crystal & symmetry & method & remark & result \\
\hline
cubic Y2O3(110)/tetragonal CdZnTe2(100) [zincblende (110)] junction, lattice match 2 & - & r2SCAN+rVV10 with HSE06 band edges & - & VBO (Y2O3 − CdZnTe2) -2.21 eV; CBO (Y2O3 − CdZnTe2) 1.94 eV \\
AlSb/InxGa1−xSb (x = 0.125) interface, strained to In0.125Ga0.875Sb (001) & - & HSE06 + spin-orbit coupling & - & CBO (In0.125Ga0.875Sb − AlSb) -0.644 eV; VBO (AlSb − In0.125Ga0.875Sb) -0.477 eV; calculated band gap of AlSb 1.54 eV; calculated band gap of In0.125Ga0.875Sb 0.416 eV \\
β-(AlxGa1−x)2O3 (x = 0.125)/β-Al1.25In0.5Ga0.25O3 interface, strained to β-Ga2O3 (010) & - & a dielectric-dependent hybrid + spin-orbit coupling & this method failed a lab check: barrier for holes & VBO (β-Al0.25Ga1.75O3 − β-Al1.25In0.5Ga0.25O3) 0.166 eV \\
LaMg6Ga2 & P4/mmm, tetragonal & r2SCAN meta-GGA & - & adhesion work on the Mg(0001) surface (r2SCAN meta-GGA) 1.22 J/m² \\